DFT results

Task: estimate the r²SCAN result for Zr2GeSiSe2 in P-4m2.
Answer: minimum germanium–silicon bond distance d_min 2.59 Å and minimum zirconium–selenium bond distance d_min 2.78 Å